Computed values

[PBEsol] Co6PdPtNi (space group Cm): mean distance from Pt to its 12 nearest neighbours = 2.565 Å, mean distance from Pd to its 12 nearest neighbours = 2.569 Å
[r2SCAN] monoclinic Fe3Pd3PtNi2 (space group Cm): mean distance from Pt to its 12 nearest neighbours = 2.677 Å, mean distance from Pd to its 12 nearest neighbours = 2.660 Å
[r2SCAN] triclinic FePdNi2Pt (space group P1): mean distance from Pt to its 12 nearest neighbours = 2.653 Å
[PBEsol] CoNiPtCu4 (space group C2/c): mean distance from Pt to its 12 nearest neighbours = 2.561 Å, mean distance from Ni to its 12 nearest neighbours = 2.549 Å
[PBEsol] orthorhombic Ti4Cu2AlPt3 (space group Amm2): mean distance from Pt to its 12 nearest neighbours = 2.745 Å
[PBEsol] monoclinic PdFePt5 (space group Cm): mean distance from Pt to its 12 nearest neighbours = 2.746 Å, mean distance from Fe to its 12 nearest neighbours = 2.705 Å
[PBEsol] monoclinic FePd4Co2Pt2 (space group C2/m): mean distance from Pt to its 12 nearest neighbours = 2.705 Å, mean distance from Co to its 12 nearest neighbours = 2.671 Å
[r2SCAN] TiPt4Au4 (space group Cm): mean distance from Pt to its 12 nearest neighbours = 2.840 Å, mean distance from Au to its 12 nearest neighbours = 2.855 Å